Simulation summary

| formula | space group | functional | formation energy [eV/atom] | expt. |
|---|---|---|---|---|
| Si1 Zr1 | Pm-3m, No. 221 | RPA@r²SCAN | -0.3 | Si1 Zr1 (phase not stated): formation enthalpy -35.4 kcal/mol (298 K) |